{"formula": "Sb substituting for Si at the coincidence interface of B20 CoSi(001) with Ta-terminated WC-type TaN(0001)", "case": "lowest-energy site, one solute atom per 1.54 nm², 8:21 surface unit cell match, twist angle 0°, TaN strain -0.5% and -1.5%", "xc": "r2SCAN meta-GGA", "remark": "an idealized interface, with no sites tried inside the TaN; the host has moments that may be an artifact; the interface was relaxed in a higher electronic state", "shortest Sb–Co interatomic distance involving the solute [Å]": 2.40, "shortest Sb–Si interatomic distance involving the solute [Å]": 2.84, "shortest Sb–Ta interatomic distance involving the solute [Å]": 2.89, "Bader partial charge of the Sb impurity atom [e]": 0.08, "Voronoi atomic volume of segregated Sb [Å^3]": 13.8}